Computed values

monoclinic (P21/c) ZrO₂ where Y occupies 6.25% of the cation sites and F occupies 3.12% of the anion sites, zero external stress, random alloy modelled by one Zr₃₀Y₂O₆₂F₂ SQS
functional: DFT-HSE06
remark: not checked against measurements
short lattice constant of the pseudocubic cell: 5.175 Å
median of the three pseudocubic lattice parameters: 5.205 Å
length of the longest pseudocubic cell edge: 5.346 Å

P21/c Hf₀.₅Zr₀.₅O₂ with 12.5% of the cations replaced by Al, charge-balanced by O vacancies at 3.12% site concentration, zero external stress, random alloy modelled by one Hf₁₄Zr₁₄Al₄O₆₂ SQS
functional: DFT (LDA)
remark: not checked against measurements
short lattice constant of the pseudocubic cell: 5.005 Å
median of the three pseudocubic lattice parameters: 5.125 Å
length of the longest pseudocubic cell edge: 5.188 Å